First-principles data

According to RPBE//rev-vdW-DF2, the reaction HfCp2N* + H* → HfCpN* + CpH* on Hf/N-terminated HfN(100) (remark: an adsorbate's ring lies on the surface, and has nearly left its metal; the saddle is only one stage's, and another may be higher; the barrier may be far too high, as the path may not begin at the reactant's lowest pose; DFT didn't follow the whole path) has a ΔE‡ from the separately adsorbed reactants of 1.85 eV.
At the r²SCAN+rVV10//rev-vdW-DF2 level, the reaction H₂O* + O* → 2 OH* on Ir(211) precovered with 9.1 O per nm² (A = 1.09 nm²) (remark: the same calculation in rev-vdW-DF2 missed its lab check on clean surfaces' barriers; the layer rearranges into a higher form than its reference, and a lower one may exist; the layer has a lower arrangement that the search missed; the search may have missed a lower arrangement of the layer) shows a ΔE‡ from the separately adsorbed reactants of 0.23 eV and a reverse activation barrier from the separately adsorbed products of 0.24 eV.
At the optB88-vdW//rev-vdW-DF2 level, cyclo[CCCH₂CHCCHCHCH](ads) + O(ads) → cyclo[CCCHCHCCHCHCH](ads) + OH(ads) on Rh(100) (remark: the same calculation in rev-vdW-DF2 missed its lab check) shows a ΔE‡ from the separately adsorbed reactants of 1.17 eV.